Simulation summary

Cu-site K in amorphous Cu50Zr50, site-averaged / r2SCAN (remark: not checked against measurements; a learned potential made the glass; some hops differ from the host atom's; only 1 site gave a value; sites were chosen for an easy hop of the host's atom) / binding energy to a neighboring Cu vacancy (positive = attractive): 0.15 eV
amorphous Cu50Ta50 with one Cu atom replaced by V, site-averaged / r2SCAN (remark: not checked against measurements; a learned potential made the glass; only 1 site gave a value; sites were chosen for an easy hop of the host's atom) / binding energy to a neighboring Cu vacancy (positive = attractive): -0.13 eV / migration barrier into a neighboring Cu vacancy: 1.02 eV
Cu-site Sn in amorphous Cu50Zr50, site-averaged / PBEsol on r²SCAN geometries (remark: not checked against measurements; a learned potential made the glass; only 1 site gave a value; sites were chosen for an easy hop of the host's atom) / binding energy to a neighboring Cu vacancy (positive = attractive): 0.56 eV